{"compound": "hydroxylated monoclinic ZrO2(-111), with 4.5 bridging OH per nm²", "system": "surface O atom (bonded to H and Zr, and to Zr of the adsorbate; 0.4 Å above the adsorbate-free surface's top heavy atom) beside the adsorbed product of the step O-H* + ZrBr4 → O-ZrBr3* + HBr, coverage 0.75 per nm²", "method": "HSE06 ΔSCF on r2SCAN+rVV10 geometries", "remark": "its lab check passed, but had no case like this; the product may have lower forms", "O 1s core-level binding energy (CLBE, from the surface's pre-adsorption vacuum level, aligned to one measured peak) [eV]": 536.35, "ΔEB(O 1s) relative to the substrate line [eV]": 1.72}
{"compound": "α-cristobalite SiO₂(101) (Si-H density 4.9 nm⁻²)", "system": "surface O atom (bonded to Si, and to O of the adsorbate; 1.3 Å below the adsorbate-free surface's top heavy atom) beside adsorbed atomic O, surface coverage 0.61 nm⁻²", "method": "HSE06 ΔSCF on r2SCAN+rVV10 geometries", "remark": "its lab check passed, but had no case like this; at best metastable, as a reacted form is lower; a bond of the surface opens; less sure, as electrons probably drifted into a level that the hole pulls down", "O 1s core-level binding energy (CLBE, from the surface's pre-adsorption vacuum level, aligned to one measured peak) [eV]": 538.88, "ΔEB(O 1s) relative to the substrate line [eV]": 1.24}
{"compound": "Ge(100)(2×1) with 0.5 ML OH and 0.5 ML H paired on each dimer, with OH confined to one side of the row", "system": "surface O atom (bonded to H, and to Zr of the adsorbate; donating an H bond to Cl; level with the adsorbate-free surface's top heavy atom) beside reacted ZrCl4 (split into Cl3HOZr (with OH from the slab, on O) and Cl (on Ge)), surface coverage 0.78 nm⁻²", "method": "HSE06 ΔSCF on r2SCAN+rVV10 geometries", "remark": "its lab check passed, but had no case like this; other products may be lower", "O 1s core-level binding energy (CLBE, from the surface's pre-adsorption vacuum level, aligned to one measured peak) [eV]": 535.99}
{"compound": "hydroxylated (001) face of anatase-phase TiO₂ bearing 4.7 terminal OH groups per square nanometer", "system": "surface O atom (bonded to 2 Ti, and to Ti of the adsorbate; 1.1 Å below the adsorbate-free surface's top heavy atom) beside the adsorbed product of the step O-H* + Ti(OMe)4 → O-Ti(OMe)3* + MeOH, surface coverage 0.78 nm⁻²", "method": "r2SCAN ΔSCF on r2SCAN+rVV10 geometries", "remark": "its lab check passed, but had no case like this; the real surface's full reconstruction is left out; the product may have lower forms", "O 1s core-level binding energy (CLBE, from the surface's pre-adsorption vacuum level, aligned to one measured peak) [eV]": 535.28, "ΔEB(O 1s) relative to the substrate line [eV]": -0.38, "initial-state contribution to the O 1s core-level shift relative to the substrate peak [eV]": -0.54, "O 1s core-level shift from the substrate line (final-state part only) [eV]": 0.16}
{"compound": "bare (11̄02) surface of α-Al₂O₃", "system": "surface O atom (bonded to H and 3 Al; donating an H bond to F; 0.2 Å above the adsorbate-free surface's top heavy atom) beside reacted HF (split into F (on Al) and H (on O)), surface coverage 0.82 nm⁻²", "method": "HSE06 ΔSCF on r2SCAN+rVV10 geometries", "remark": "its lab check passed, but had no case like this; other products may be lower", "O 1s core-level binding energy (CLBE, from the surface's pre-adsorption vacuum level, aligned to one measured peak) [eV]": 537.88, "ΔEB(O 1s) relative to the substrate line [eV]": 1.98}
{"compound": "β-Si₃N₄(0001) surface with 6.0 NH₂ and 6.0 NH groups per nm²", "system": "O atom (in a molecule with no bond to the surface; bonded to C; accepting an H bond from N) of intact adsorbed EtCOOH, surface coverage 0.67 nm⁻²", "method": "PBEsol ΔSCF on r2SCAN+rVV10 geometries", "remark": "its lab check passed, but had no case like this", "O 1s core-level binding energy (CLBE, from the surface's pre-adsorption vacuum level, aligned to one measured peak) [eV]": 535.72}
{"compound": "fluorinated monoclinic HfO2(-111), with 18.3 F per nm²", "system": "O atom (bonded to 2 H, and to Hf of the surface; donating an H bond to F) of intact adsorbed H2O, coverage 0.76 per nm²", "method": "r2SCAN ΔSCF on r2SCAN+rVV10 geometries", "remark": "its lab check passed, but had no case like this; the surface is metastable, as it has a lower form; a bond of the surface opens", "O 1s core-level binding energy (CLBE, from the surface's pre-adsorption vacuum level, aligned to one measured peak) [eV]": 540.88, "ΔEB(O 1s) relative to the substrate line [eV]": 3.05, "initial-state contribution to the O 1s core-level shift relative to the substrate peak [eV]": 0.93, "O 1s core-level shift from the substrate line (final-state part only) [eV]": 2.12}
{"compound": "W(110)-(2×1) with 0.5 ML of O in threefold hollow sites", "system": "O atom (in O2Ru; bonded to Ru, and to 2 W of the surface) of reacted RuO4 (split into O2Ru (on W) and 2 × O (on W)), surface coverage 0.88 nm⁻²", "method": "RPBE ΔSCF on r2SCAN+rVV10 geometries", "remark": "its lab check passed, but had no case like this; other products may be lower", "O 1s binding energy (referenced to the Fermi level, calibrated to one measured line) [eV]": 530.12}